{"compound": "single Bi atom adsorbed at the B step edge (triangular microfacet) of Ru(0001)", "method": "transition-state theory on r²SCAN+rVV10 with PBEsol's prefactor", "remark": "this method missed its lab check on barriers; the program warned about an electronic state; the slab's magnetism may be an artefact; the prefactor is assumed, and may be tenfold off", "rate per path of descending the step by exchange (25 °C) [s⁻¹]": 6.9e-05, "rate per path of descending the step by exchange (100 °C) [s⁻¹]": 0.13, "rate per path of descending the step by exchange (250 °C) [s⁻¹]": 660, "rate per path of descending the step by exchange (400 °C) [s⁻¹]": 76000}
{"compound": "single Pt adatom at an A step (with a square microfacet) of Ni(111)", "method": "transition-state theory on RPBE", "remark": "the same calculation in r2SCAN+rVV10 missed its lab check on barriers; the prefactor is assumed, and may be tenfold off", "rate per path of descending the step by exchange (25 °C) [s⁻¹]": 2.5e+08, "rate per path of descending the step by exchange (100 °C) [s⁻¹]": 1.4e+09, "rate per path of descending the step by exchange (250 °C) [s⁻¹]": 1e+10, "rate per path of descending the step by exchange (400 °C) [s⁻¹]": 3.1e+10}
{"compound": "single cobalt adatom at a close-packed step of Ag(100)", "method": "transition-state theory on PBEsol with r²SCAN+rVV10's prefactor", "remark": "the same calculation in r2SCAN+rVV10 missed its lab check on barriers; the prefactor is assumed, and may be tenfold off", "rate per path of descending the step by exchange (25 °C) [s⁻¹]": 1.4e+07, "rate per path of descending the step by exchange (100 °C) [s⁻¹]": 1.7e+08, "rate per path of descending the step by exchange (250 °C) [s⁻¹]": 2.9e+09, "rate per path of descending the step by exchange (400 °C) [s⁻¹]": 1.4e+10}
{"compound": "single Sn adatom at an A step (with a square microfacet) of Rh(111)", "method": "transition-state theory on RPBE with PBEsol's prefactor", "remark": "the same calculation in r2SCAN+rVV10 missed its lab check on barriers; the prefactor is assumed, and may be tenfold off", "rate per path of descending the step by exchange (25 °C) [s⁻¹]": 3.5, "rate per path of descending the step by exchange (100 °C) [s⁻¹]": 770, "rate per path of descending the step by exchange (250 °C) [s⁻¹]": 360000, "rate per path of descending the step by exchange (400 °C) [s⁻¹]": 1.1e+07}
{"compound": "single Ni adatom at an A step (with a square microfacet) of Au(111)", "method": "transition-state theory on RPBE with r²SCAN+rVV10's prefactor", "remark": "the same calculation in r2SCAN+rVV10 missed its lab check on barriers; the prefactor is assumed, and may be tenfold off; only a scale, as the barrier is under 3 kT", "rate per path of descending the step by exchange (25 °C) [s⁻¹]": 4.5e+11, "rate per path of descending the step by exchange (100 °C) [s⁻¹]": 5.9e+11, "rate per path of descending the step by exchange (250 °C) [s⁻¹]": 8.1e+11, "rate per path of descending the step by exchange (400 °C) [s⁻¹]": 9.6e+11}
{"compound": "single Rh adatom at an A step (with a square microfacet) of Re(0001)", "method": "transition-state theory on r²SCAN+rVV10", "remark": "this method missed its lab check on barriers; the prefactor is assumed, and may be tenfold off", "rate per path of descending the step by exchange (25 °C) [s⁻¹]": 0.20, "rate per path of descending the step by exchange (100 °C) [s⁻¹]": 90, "rate per path of descending the step by exchange (250 °C) [s⁻¹]": 96000, "rate per path of descending the step by exchange (400 °C) [s⁻¹]": 4.6e+06}